* tetragonal SrTiO3(001) surface with TiO2 termination, bare to begin with, plus 9.9 adsorbed HF per nm², 1.21 nm^2 surface supercell: r²SCAN+rVV10 (remark: a rebuilt layer, which a real surface needn't reach) surface-modification-induced change in vacuum level relative to the electrostatic potential at the slab center 0.88 eV
* H-terminated Ge(111) (one H per top Ge atom) with 4.8 H per nm² replaced by Br, 1.25 nm^2 surface supercell: RPBE//r²SCAN+rVV10 (remark: r2SCAN+rVV10 missed its lab check on level shifts) surface-modification-induced change in vacuum level relative to the electrostatic potential at the slab center 1.03 eV